regular Al-O bond adjacent to the Al₂O₃/4H-SiC(0001) interface, 1.3 Å into the amorphous Al2O3 from interface 1, the Si face, (0001), of 4H-SiC against Al2O3, total charge 0, reaction: Al-O + H2O → Al-OH + H-O
functional: HSE06
remark: one path at one site in one model; an end point may not be fully relaxed; not checked against measurements
energy of the initial state relative to the neutral site alone and H2O in the gas: -0.17 eV
energy of the final state relative to the neutral site alone and H2O in the gas: 0.90 eV